When an O atom (bonded to 1 In and 2 Ga; to 1 In, 2 Ga and 1 Zn without the defect; 2.72 Å from the defect) at an O vacancy holding one H (charge -1; as H on metal; the missing O was bonded to 1 In, 1 Ga and 1 Zn; nearest metals Zn at 2.0 Å, In at 2.1 Å, Ga at 2.2 Å, Ga at 2.6 Å and Ga at 2.9 Å) in amorphous InGaZnO4 is calculated with DFT-r2SCAN (remark: such values missed their lab check; a learned potential made the glass; it may ionize in a larger cell; metals trap two of the electrons, and in HSE06 such forms are almost never as stable as charge +1), the quadrupole coupling C_Q of ¹⁷O is 4.75 MHz and the field-gradient asymmetry η is 0.57.